crystal; symmetry; case; functional; remark; result
monoclinic Ga2O3 (β phase, C2/m) with a substitutional Cl density of 6.3×10²⁰/cm³ (1.11% of the O lattice sites); -; periodic array of neutral dopants, site beside 3 Ga (1 of them tetrahedral), at the undoped r2SCAN lattice; r2SCAN; the same calculation in HSE06 missed its lab check; change from spin-orbit coupling in the optical effective mass (undoped host with as many electrons in rigid bands) 0.0 %
interstitial O near the interface of SiO2 on Si3N4; -; 1.9 Å into the amorphous SiO2 from interface 1, bonded to 2 Si at charge +2, bonded to 2 Si at charge -2; TASK; "one site in one model; includes a wider rearrangement of the stack; the defect moves or rebonds away from this site; not converged with the cell's size; the same calculation in HSE06 missed its lab check"; "effective correlation energy U (charge +1) 0.81 eV; effective correlation energy U (charge 0) 2.20 eV"
the reaction SiClF* → SiF* + Cl* on Si-terminated tetragonal MoSi2(112); -; -; RPBE//rev-vdW-DF2; -; activation barrier from the adsorbed reactant 0.34 eV
In-Ga-Zn oxide (amorphous, 1:3:2 metal atomic ratio); -; O atom (bonded to 1 In, 1 Ga and 1 Zn at 1.83 to 2.15 Å), quenched, defect-free, sample ID 5; r2SCAN; "such values missed their lab check; a learned potential made the glass"; "quadrupole coupling C_Q of ¹⁷O 5.31 MHz; field-gradient asymmetry η 0.52"
InGaZnO4; P2/m, monoclinic; In vacancy defect, Ga and Zn ordered in rows, charge -1, spin 1, on the In site with 6 O at a mean 2.19 Å, about C2h symmetry, nucleus: Ga with 5 O at 1.87 to 2.17 Å, 3.7 Å from the atom with the most spin, mean of 4 alike; HSE06; this charge is never the stable one; "quadrupole coupling eQVzz/h of ⁶⁹Ga 10.4 MHz; field-gradient asymmetry η 0.16; net spin on the atom (in its Voronoi cell) -0.001 electrons"
beta-Si3N4; -; defect pair of a P-on-Si substitution and a Hf-on-Si substitution, +1 charge state, slightly distorted from Cs to C1 symmetry; HSE06 at r²SCAN's lattice; -; mean distance from P to 4 N neighbours (for the defect's P) 1.643 Å
monoclinic HfO2; P2_1/c, monoclinic; defect pair of an interstitial N atom and an interstitial N atom, charge 0, C1 symmetry, atom: the other of the defect's two N, with 1 N and 4 Hf as neighbours; r2SCAN; -; "single-atom (Einstein) wavenumber (stiffest axis, with all other atoms held) 1506 cm-1; single-atom (Einstein) wavenumber (middle axis, with all other atoms held) 469 cm-1; single-atom (Einstein) wavenumber (softest axis, with all other atoms held) 310 cm-1"
tetragonal (P42/nmc) phase of Hf0.5Zr0.5O2 doped with Sr on 3.12% of cation sites, with 1.56% of the O sites vacant for charge compensation; -; relaxed lattice parameters and positions (zero stress), one Zr16Hf15SrO63 SQS, no configurational averaging; r²SCAN+rVV10; the tetragonal cell is distorted, and is tetragonal only on average; volume per cation site 33.70 Å³
R3m InGaZnO4 with 25% of the In atoms replaced by Lu (3.1×10²¹ cm⁻³); -; Ga and Zn on separate crystal planes, periodically arranged neutral dopants, cell fixed to the undoped r2SCAN one, spin-orbit interaction omitted; TASK on r²SCAN geometries; not checked against measurements; dopant scattering potential for electrons (rms matrix element times cell volume, between states 1.12 Å⁻¹ apart and 2.69 eV from the band edge) 20 eV Å³
bare TiN(100); -; ordered monolayer of the carboxylic acid C13H26O2 (R-COOH → RCOO* + ½ H2, R = dodecyl), 3.74 molecules per nm², 1 per cell; rev-vdW-DF2; -; "number of gauche bonds in the tails 0 per cell; mean number of bonds to the surface 2 per molecule; mean bond length from the molecule's O to the surface's Ti 2.08 Å"
amorphous In-Ga oxide (In:Ga = 1:2); -; "Ga atom (neighbours O at 1.81, 1.94, 1.94 and 2.07 Å; nearest metal Ga at 2.91 Å; 2.08 Å from the defect) at an O vacancy (charge +1; the missing O was bonded to 3 Ga; nearest metals Ga at 2.0 Å, Ga at 2.1 Å, Ga at 2.4 Å, Ga at 2.8 Å and Ga at 3.3 Å)"; LAK on r²SCAN geometries; "a learned potential made the glass; this form is never the stable one in HSE06"; "net s spin on the atom (in its PAW sphere) 0.029 electrons; net p spin on the atom (in its PAW sphere) 0.026 electrons; net d spin on the atom (in its PAW sphere) 0.004 electrons"
gaseous Zn(OH)(dmap); -; name: (1-dimethylamino-2-propoxo)(hydroxo)zinc; B2GP-PLYP-D3(BJ)//ωB97X-D3(BJ); "not checked against measurements; the ion is at best metastable"; anion vertical detachment energy 0.99 eV
Fd-3m Si_(1−x)Al_x with x = 0.463% (2.3×10²⁰ substitutional Al atoms per cm³); -; periodic dopants in charge state q = 0, undoped lattice parameters from r2SCAN; r2SCAN; -; "mean linear lattice strain if the cell were freed 0.041 %; linear lattice strain per dopant density 1.77 Å³"
gas-phase reaction HfI(OMe)3 → HfI(OMe)2 + OMe; -; -; a collision-limit estimate on r²SCAN-D4//PBE0-D3(BJ); not checked against measurements; "log10 of an upper bound on the high-pressure rate constant in s⁻¹ (200 °C) -32.7; log10 of an upper bound on the high-pressure rate constant in s⁻¹ (300 °C) -23.5; log10 of an upper bound on the high-pressure rate constant in s⁻¹ (400 °C) -17.1"
densified amorphous SiO2 network; -; reaction Si-O + H2O → Si-OH + H-O of one molecule with one Si-O bond, attack on Si bonded to 4 O, cleaving one 1.64 Å bond to O that bridges 2 Si at 123°, site chosen for low product energy; rev-vdW-DF2 on r²SCAN+rVV10 geometries; "not checked against measurements; the glass is a bond-switching model"; energy of the molecule beside the bond before it reacts (relative to the free gas and the empty glass) 0.06 eV
diamond-cubic Ge; -; substitutional P atom, 1×10²⁰ cm⁻³ of defects in the +1 charge state, neglecting phonon-carrier scattering; HSE06 (partly with r²SCAN force constants) + T-matrix and Boltzmann transport; the same calculation in r2SCAN missed its lab check on dopants that give free carriers; "reduction of the lattice thermal conductivity at 300 K 12 %; added thermal resistivity at 300 K 2.1 m K/kW"